Simulation summary

- As on the Si sublattice at the Σ3 (111)[1-10] symmetric tilt GB of CaF2-type NiSi2, one segregated atom for every 0.88 nm² of boundary: r²SCAN (remark: not checked against measurements) segregation energy from a substitutional site in bulk NiSi2 (negative if bound) (most stable site) -1.09 eV